When Au3NbSe4 in P-43m is calculated with DFT (r2SCAN), the calculated band gap Eg is 0.68 eV.